{"compound": "(101) face of low cristobalite (SiO2) bearing 4.9 F atoms per nm²", "system": "etch step (*O)3SiF + CH3F(g) → (*O)2SiF2 + *OCH3 (CH3F breaking the Si-O back bond), computational cell spanning 1.63 nm² in the surface plane", "method": "HSE06-D3(BJ)//r2SCAN+rVV10 with a CCSD(T) cluster correction", "remark": "r2SCAN+rVV10 missed its lab check on barriers", "ΔE‡ relative to the adsorbed reactants [eV]": 2.98, "TS energy relative to isolated reactants [eV]": 2.75, "reverse barrier [eV]": 2.54, "overall Ea (max. rise from any state to a later state) [eV]": 2.98}
{"compound": "the gas-phase reaction N2 → 2 N", "method": "a collision-limit estimate on CCSD(T)//PBE0-D3(BJ) with Lindemann falloff", "remark": "not checked against measurements", "log10 of the upper-bound first-order rate constant (s⁻¹) at 300 °C under 100 Pa of N2": -76.9}
{"compound": "otherwise H-passivated Si(001)-2×1 surface", "system": "reaction Ge2H6(g) → GeH3* + GeH3* (dissociative adsorption; GeH3 goes to the Si atom and GeH3 to the Sn atom) at the two atoms of one dimer (bare Si and bare Sn), cell cross-section 2.36 nm² parallel to the surface", "method": "HSE06-D3(BJ)//r2SCAN+rVV10", "remark": "not checked against measurements", "adsorption energy before reaction, E(adsorbed) − E(separated) [eV]": -0.80, "reaction energy from separated reactants to product [eV]": -2.38}
{"compound": "the reaction SiIN(C(CH3)(NCH3))(CH3)* → SiN(C(CH3)(NCH3))(CH3)* + I* on Si-terminated NiSi2(111)", "method": "RPBE//rev-vdW-DF2", "remark": "not checked against measurements", "ΔE of reaction with adsorbates at infinite separation [eV]": -0.32}
{"compound": "atomic I overlayer on the Si-terminated (112) plane of MoSi2 with tetragonal crystal structure", "system": "1.24 nm² of surface per periodic cell", "method": "optB88-vdW//rev-vdW-DF2", "remark": "not checked against measurements", "mean energy of formation per adsorbate from I2(g) at 0.8 per nm² [eV]": -1.63, "mean energy of formation per adsorbate from I2(g) at 1.6 per nm² [eV]": -1.61, "mean energy of formation per adsorbate from I2(g) at 3.2 per nm² [eV]": -1.56, "mean energy of formation per adsorbate from I2(g) at 4.8 per nm² [eV]": -1.51}
{"compound": "conversion of HF + Si(OH)3(NHSi(OH)3) to Si(OH)3(NH2) + SiF(OH)3 in water", "system": "solutes in molecular (undissociated) form, 1 M in pure water, implicit solvation only", "method": "r2SCAN-D4/SMD//B3LYP-D4", "remark": "checked against only a few measurements; the continuum hydrates HF too weakly", "Gibbs free energy of reaction at 25 °C [kJ mol⁻¹]": -78.8}
{"compound": "interstitial O in amorphous In-Ga-Zn-O with an In:Ga:Zn atomic ratio of 1:3:6", "system": "where, in charge state 0, a peroxide bond joins an O lying 1.92 Å from Ga and 2.23 Å from Zn to an O lying 1.92 and 1.94 Å from two Ga atoms", "method": "DD-PBE0", "remark": "a learned potential made the glass; not checked against measurements, and a related check on crystals missed; a single hole may be bound too weakly; one site in one model; a lower form of another sort isn't counted", "effective Hubbard correlation energy U of the defect [eV]": -1.13}
{"compound": "low-density amorphous InGaZnO4 (5.53 g/cm³)", "system": "O atom (bonded to 2 In and 1 Ga at 1.85 to 2.09 Å), melt-quench model no. 3, without defects", "method": "r²SCAN", "remark": "such values missed their lab check; a learned potential made the glass", "¹⁷O quadrupole coupling C_Q (eQV_zz/h) [MHz]": 6.22, "ηQ": 0.56}